Simulation summary

crystal; space group; case; experiment; theory; remark; result
TaNb₂VN₄(112̄0) surface; #187; 5.8 Å film; -; DFT (r2SCAN); -; "spin polarisation near the Fermi level 17.17 %; largest spin moment on one atom 1.123 μB"
MnSn₂O₂Cl₂; -; S incorporated on the Cl sublattice in a sheet, 1 in 10; -; r2SCAN+rVV10; "not the ground state; doubtful"; work function 5.00 eV
Zr₁₀CrSb₄As; #5; neutral native Sb interstitial, 32-atom cell, from the pure elements; -; DFT-PBEsol; -; formation energy 2.10 eV
In₇P₃AsSb₃; #8; -; -; DFT-PBEsol; -; calculated gap between filled and empty levels 0.000 eV
CuAsF₅; #15; Cl incorporated on the F sublattice (next to 1 As), 1 in 20; -; MGGAC; not the ground state; "net spin moment of the cell 3.99 μB; largest spin moment on one atom 0.818 μB"
Ca2Pt3PdSi4; C222; Ge substituting for Si (site 2 of 3), 1 in 12; -; DFT-PBEsol; -; density of states within about 0.4 eV of the Fermi level 0.448 states/eV per atom
Cd3Hg2SeTe4; R3m; Cl substituting for Te (next to 1 Cd and 3 Hg), 1 in 16; -; hybrid DFT (HSE06); -; substitution energy 0.15 eV
Tl₂CdGeSe₄(001) surface; #121; 6.7 Å film; -; sX-LDA; -; ionization energy 5.81 eV
MnCo2Ge; Fm-3m; Cd substituting for Mn, 25% Cd; -; DFT (r2SCAN); -; "density of states within about 0.4 eV of the Fermi level 0.509 states/eV per atom; spin polarisation near the Fermi level 16.34 %; net spin moment of the cell 15.7 μB; largest spin moment on one atom 3.181 μB"
stannic oxide (SnO₂); #141; -; SnO2 (rutile, P42/mnm): band gap 3.6 eV (direct, low temperature); revPBE0; -; calculated band gap 4.30 eV
Y₃RuAl₃Sn₂(101̄0) surface; #189; 18.6 Å film; -; hybrid DFT (HSE06); -; density of states within about 0.2 eV of the Fermi level 0.258 states/eV per atom
Pt₃Cu₅; #65; neutral Cu-on-Pt antisite defect (next to 10 Cu and 2 Pt), 32-atom cell; -; HISS; -; density of states within about 0.4 eV of the Fermi level 0.303 states/eV per atom
BaAgF₆(112̄0) surface; #166; 11.3 Å film; -; DFT (r2SCAN); -; work function 7.87 eV
Ta₃WCu₄Al₄; #8; Nb incorporated on the Ta sublattice (next to 7 Al, 5 Cu, 1 Ta and 3 W), 1 in 9; -; optPBE-vdW; -; density of states within about 0.4 eV of the Fermi level 0.428 states/eV per atom
SrPt3P; C2/m; neutral Ar interstitial, 30-atom cell; -; DFT (r2SCAN); -; density of states within about 0.4 eV of the Fermi level 0.315 states/eV per atom
BaGe₂As₂; #105; Te incorporated on the As sublattice, 1 in 16; -; r2SCAN+rVV10; -; substitution energy 0.36 eV
IrCoNi₄Al₆; #107; neutral Co-on-Ni antisite defect (site 1 of 4), 24-atom cell; -; HISS; -; "density of states within about 0.4 eV of the Fermi level 0.213 states/eV per atom; spin polarisation near the Fermi level 8.14 %; net spin moment of the cell 5.851 μB; largest spin moment on one atom 1.488 μB"
Cs₂NiCl₅(100) surface; #107; 10.8 Å film; -; DFT-PBEsol; -; surface energy 0.13 J/m²
GeSi₅(010) surface; #13; 10.9 Å film, hydrogen-capped; -; hybrid DFT (HSE06); -; calculated band gap 1.78 eV
InGaP2; R-3m; neutral In-on-P antisite (next to 1 P), 32-atom cell; -; DFT (r2SCAN); -; "mean outward shift of the defect site's first shell of neighbours 0.222 Å; largest shift of a host atom 0.238 Å"
YRh₂Sn; #194; Sb incorporated on the Sn sublattice, 1 in 8; -; r2SCAN+SOC; -; density of states within about 0.4 eV of the Fermi level 0.702 states/eV per atom
La₂PbI₂; #164; sheet, 1 layer; -; HISS+SOC; -; calculated band gap 0.31 eV
Fr₂AgSbCl₆; #225; -; -; DD-r2SCANH; -; "calculated widest gap near the Fermi level 3.097 eV; calculated gap between filled and empty levels 3.097 eV"
dizinc stannate (Zn₂SnO₄); #65; (110) facet, 9.6 Å film; -; DFT-PBEsol; -; calculated band gap 1.44 eV
LaFeO3; Pnma; -; ordered moment 4.6 μB (for Fe); DFT (r2SCAN); -; "density of states within about 0.4 eV of the Fermi level 0.346 states/eV per atom; spin polarisation near the Fermi level -40.57 %; largest spin moment on one atom 3.556 μB"
Ir₄Al; -; (100) film, about 9 Å thick ({310} on the underlying cubic axes), with Co for the outermost Ir; -; DFT-PBEsol; -; "mean distance to the nearest neighbour 2.573 Å; height between the outermost atoms 7.898 Å; distance from a replaced site to the nearest atom of the rest of the film 2.452 Å"
ordered Hf₀.₈Zr₀.₂S₂; #12; -; -; DFT (LDA); -; calculated band gap 0.93 eV
Zr₄RhCo; #97; neutral H at an interstitial site, 24-atom cell; -; r2SCAN+SOC; -; density of states within about 0.4 eV of the Fermi level 1.055 states/eV per atom
Ag2Cu7Al3; Imm2; -; -; DFT-PBEsol; -; volume 12.9 Å³ per atom
CoPt₃Ni₂Cu₂Al₈; #107; -; -; GAM; -; magnetic moment 0.07 μB per atom
ordered Mg₀.₂Cd₀.₈O(100) surface; #82; 15.7 Å film; -; DFT (r2SCAN); -; electron affinity 5.58 eV
calcium iridate (CaIrO₃); #63; (110) facet, 12.1 Å film; -; DFT-PBEsol; -; density of states within about 0.2 eV of the Fermi level 0.542 states/eV per atom